Computed values

Calculations on zirconium orthogermanate [Cmmm] (+0.8% biaxial strain in the (010) plane) with GGA-PBEsol yield an energy relative to the unstrained cell of 2.671 meV/atom and a mean in-plane stress, positive in tension of 5.059 GPa.
Calculations on SrAg2O2 [I41/amd] with HSE06 hybrid DFT yield a formation energy of -1.12 eV/atom.
Calculations on vanadium monoboride [Pnma] with HISS (remark: without LO-TO splitting) yield a highest zone-center phonon of 826 cm-1.
Calculations on Mg2Zn3SSe4 [R3m] (-1.6% biaxial strain in the (10-10) plane) with PET-OMat-S (machine-learned potential) (remark: without LO-TO splitting) yield a highest zone-center phonon of 332 cm-1.
With LDA+SOC, we obtain for CaLa2GeN [P4/mmm] a density of states within about 0.2 eV of the Fermi level of 0.480 states/eV per atom.
With HSE06 hybrid DFT, we obtain for MnAuGa [P6_3/mmc] (remark: doubtful) a volume of 17.0 Å³/atom.
Calculations on Zr2NiAl8 [P4/mmm] with optPBE-vdW yield a formation energy of -0.49 eV/atom.
Calculations on Nb2V3Al [R-3m] (-2.4% biaxial strain in the (11-20) plane) with GGA-PBEsol yield a volume of 14.5 Å³/atom.
With r2SCAN meta-GGA, we obtain for Rb2CaZnF6 [Fm-3m] (on the lattice of Rb2CaCdF6) a calculated band gap of 6.05 eV.
With GGA-PBEsol, we obtain for GeCu2O4 [C2/c] (+2.4% uniaxial strain along [100]) a lowest optical phonon at the zone centre (negative if imaginary) of 98.53 cm⁻¹.
With HSE06 hybrid DFT, we obtain for L10 TaIr (+0.5% uniaxial strain along [100]) (remark: without LO-TO splitting) a highest zone-center phonon of 178 cm-1.
Calculations on Al3P2As [I-4m2] with AM05 yield a calculated smallest direct gap of 1.804 eV.
With r2SCAN meta-GGA, we obtain for BaCaW2S8 [I-4] an electron effective mass of 1.05 m_e.
Calculations on tetragonal hafnium dioxide with r2SCAN meta-GGA (remark: doubtful) yield a mean lattice thermal conductivity at 300 K of 3.926 W/(m K), a lattice thermal conductivity across the c axis at 300 K of 4.203 W/(m K), a lattice thermal conductivity along the c axis at 300 K of 3.372 W/(m K) and a mean lattice thermal conductivity at 300 K with a single isotope of each element of 3.929 W/(m K). In the lab, HfO2 (monoclinic, P21/c) shows a thermal conductivity of 1.67 W/(m K) (311 K). In the lab, HfO2 (phase not stated) shows a thermal conductivity of 1.67 W/(m K) (311 K) and a thermal conductivity of 1.1 W/(m K) (298 K).
With GGA-PBEsol, we obtain for beta1-Cu3Al [Fm-3m] a bulk modulus of 154 GPa.
With PET-OMAD-S (machine-learned potential), we obtain for WC-type ruthenium monoboride (+1.2% biaxial strain in the (11-20) plane) a volume of 10.1 Å³/atom.